Computed values

According to PBEsol on HSE06 geometries, Y on Zr's site next to interstitial H in monoclinic ZrO2 in P21/c (charge +1, spin 1/2, about C1 symmetry, nucleus: Y with 7 O at 2.16 to 2.47 Å, part of the defect, 2.47 Å from the atom with the most spin) (remark: a lower, rearranged state exists; the isotropic part lacks core polarization) has an A_iso(⁸⁹Y) of 0.72 MHz and an anisotropic ⁸⁹Y hyperfine parameter b (A∥ = a + 2b) of -1.85 MHz. According to HSE06, the V_O-Ge_Y associate in cubic Y₂O₃ in Ia3̄, #206 (charge 0, spin 1/2, on the Y site with 6 O at a mean 2.28 Å, about C1 symmetry, nucleus: Y with 5 O at 2.21 to 2.30 Å, 3.79 Å from the atom with the most spin) (remark: this charge is never the stable one; the isotropic part lacks core polarization) has an A_iso(⁸⁹Y) of -54.4 MHz and an anisotropic ⁸⁹Y hyperfine parameter b (A∥ = a + 2b) of -4.91 MHz. According to PBEsol on HSE06 geometries, the Y_Ge-N_O associate in alpha-quartz GeO₂ (charge +1, spin 1/2, about C1 symmetry, nucleus: Y with 5 O at 2.05 to 2.81 Å and 1 N at 2.37 Å, part of the defect, 2.37 Å from the atom with the most spin) (remark: a lower, rearranged state exists; the isotropic part lacks core polarization) has an A_iso(⁸⁹Y) of 5.33 MHz and an anisotropic ⁸⁹Y hyperfine parameter b (A∥ = a + 2b) of -0.85 MHz. According to HSE06, the Y_Hf-S_O associate in m-HfO₂ (charge 0, spin 1/2, on the O site with 3 Hf at a mean 2.08 Å, about C1 symmetry, nucleus: Y with 6 O at 2.16 to 2.32 Å and 1 S at 2.90 Å, part of the defect, 2.9 Å from the atom with the most spin) (remark: this charge is never the stable one; the isotropic part lacks core polarization) has an A_iso(⁸⁹Y) of -4.62 MHz and an anisotropic ⁸⁹Y hyperfine parameter b (A∥ = a + 2b) of -1.64 MHz.